DFT results

## D019 Ti3Ga, Pb-for-Ga substitution, 1 out of 6
DFT (r2SCAN) results
calculated gap between filled and empty levels: 0.000 eV

## Ga2TeSe in P-6m2
PBE+D3(BJ) results
calculated gap between filled and empty levels: 0.106 eV

## Li4PH in C2/c, #15, neutral H monovacancy, 24 atoms per supercell
DFT (PBEsol) results
calculated gap between filled and empty levels: 0.000 eV

## HfGeTi2O8 in P3, #143, N-for-O substitution (next to 1 Hf and 1 Ti), 4.17% N doping
DFT (PBEsol) results
remark: doubtful: the run may have ended in a false, metastable or unconverged electronic or spin state
calculated gap between filled and empty levels: 0.000 eV

## lonsdaleite Ge, substitutional Al, 2.08% Al doping, +2.4% biaxial strain in the (0001) plane
GFN1-xTB (tight binding) results
calculated gap between filled and empty levels: 0.000 eV

## ordered Sc0.75Al0.25N in Cmmm, #65, C-for-N substitution (next to 1 Al and 5 Sc), 1 out of 16
DFT (PBEsol) results
calculated gap between filled and empty levels: 0.000 eV

## CuIn5S4Se4 in Cmm2, neutral O interstitial, 28-atom cell
DFT (PBE) results
calculated gap between filled and empty levels: 0.163 eV

## ordered W0.5Mo0.5S1.25Se0.75, I-for-Se substitution (site 2 of 3) in a sheet, 16.7% I doping
HSEsol results
calculated gap between filled and empty levels: 1.119 eV
net spin moment of the cell: 1 μB
largest spin moment on one atom: 0.779 μB

## Si3As4 in P-43m, #215, Sn-for-As substitution, 1 out of 16
PBE+D3 results
calculated gap between filled and empty levels: 0.000 eV

## GeSb2SeTe3 in R3m, #160, at a (0001) biaxial strain of -1.5%, indices referred to the ordered structure's axes
DFT (LDA) results
calculated gap between filled and empty levels: 0.137 eV

## Al5P4As in I-4, neutral Al-on-As antisite, 40-atom cell
HSE06@PBE results
calculated gap between filled and empty levels: 0.684 eV
net spin moment of the cell: 2 μB
largest spin moment on one atom: 0.194 μB

## Cd3Hg3SSe5 in P3m1, #156, neutral S self-interstitial, 36 atoms per supercell
DFT (LDA) results
calculated gap between filled and empty levels: 0.078 eV

## In6PAs5 in P3m1, neutral In vacancy (site 1 of 6), 36-atom cell
DFT (PBE) results
calculated gap between filled and empty levels: 0.000 eV

## ordered MoS0.75SeTe0.25 in Pm, #6, neutral Mo monovacancy (next to 3 S, 1 Se and 2 Te), 24 atoms per supercell
GFN1-xTB (tight binding) results
remark: doubtful: it relaxed to a cell whose proportions differ from the given one's by over 8%
calculated gap between filled and empty levels: 0.000 eV

## BiTe in P-3m1, As substituting for Bi (site 1 of 3), 1 in 18
HSE06@PBE results
calculated gap between filled and empty levels: 0.114 eV

## Ge3SiC in R3m, #160
GFN1-xTB (tight binding) results
calculated gap between filled and empty levels: 0.000 eV

## LiMnVO4 in Cmcm
DFT (PBEsol) results
remark: not the ground state
calculated gap between filled and empty levels: 0.398 eV

## SnSi5 in P3m1, neutral Si vacancy (site 5 of 5), 24-atom cell
SCAN results
calculated gap between filled and empty levels: 0.000 eV

## Sn7Si in P-43m, neutral Sn-on-Si antisite, 32-atom cell
mBJ results
calculated gap between filled and empty levels: 0.000 eV

## In6AlAs7 in P1, #1, Ga-for-In substitution (site 2 of 6), 1 out of 12
DFT (PBEsol) results
calculated gap between filled and empty levels: 0.000 eV

## Ga2BAs3 in Cm, #8, neutral As monovacancy (next to 2 B and 2 Ga), 30 atoms per supercell
DFT (PBE) results
calculated gap between filled and empty levels: 0.000 eV

## LiSbSe2, Cl-for-Se substitution (6-fold site) in a sheet, 1 out of 16
DFT (PBEsol) results
calculated gap between filled and empty levels: 0.000 eV

## SnOS in P213, #198, F-for-O substitution, 1 out of 16
TPSS results
calculated gap between filled and empty levels: 0.000 eV

## BaPbTi2O6 in Imm2, Fe substituting for Ti, 25% Fe
PBE0 results
calculated gap between filled and empty levels: 1.656 eV
net spin moment of the cell: 4 μB
largest spin moment on one atom: 3.258 μB